{"compound": "ZnThN₂", "space_group": "Pmmn", "method": "r2SCAN meta-GGA", "me* [mₑ]": 0.26}